| Crystal | Symmetry | Case | Functional | Remark | Result |
|---|---|---|---|---|---|
| the reaction Ru(dmpd)2* → Ru(CH3C(CH)CHC(CH2)CH3)(dmpd)* + H* on Ru(0001) precovered with 5.0 H per nm² | - | 1.59 nm² cell, dmpd: 2,4-dimethylpentadienyl | rev-vdW-DF2 | this method missed its lab check on clean surfaces' barriers; the search may have missed a lower arrangement of the layer; the barrier may be too low, as DFT didn't follow the whole path; any barrier to entering the layer is left out; no saddle, as the path falls straight to the products; the top lies below the separated reactants or products | energy of the proposed path's top relative to the gas-phase reactant -0.92 eV |
| the gas-phase reaction Co(acac)(CO)2 + H2 → CoH(CO)2 + Hacac | - | acac: acetylacetonato | CCSD(T)//PBE0-D3(BJ) | not checked against measurements; a ground state's spin is unsure; a large T1 diagnostic | reaction enthalpy at 298 K 188.9 kJ/mol |
| polar orthorhombic (Pca21) Hf0.5Zr0.5O2 with Sc on 3.12% of the cation sites and Ta on 3.12% of the cation sites | - | stress-free, one quasi-random Hf15Zr15ScTaO64 cell, single domain, axis 1 the long one and 3 along the polarization as counted from fluorite | DFT (PBEsol) | not checked against measurements | elastic constant C44 86 GPa; elastic constant C55 88 GPa; elastic constant C66 127 GPa |
| quartz (silica) | P3$_{2}$21, No. 154 | substitutional Ga impurity at the Si site adjacent to a substitutional N impurity at the O site, charge -1, spin 1/2, about C1 symmetry, nucleus: O with 1 Si at 1.57 Å and 1 Ga at 1.81 Å, 2.96 Å from the atom with the most spin | PBEsol on HSE06 geometries | - | isotropic ¹⁷O hyperfine coupling a -6.30 MHz; axial ¹⁷O hyperfine coupling b (A∥ = a + 2b) -3.52 MHz; quadrupole coupling eQVzz/h of ¹⁷O -4.44 MHz; net spin on the atom (in its Voronoi cell) 0.020 electrons |